Simulation summary

Calculations on AlPS4 (P222) with rev-vdW-DF2 yield an energy relative to the I-4 structure of 25.13 meV/atom.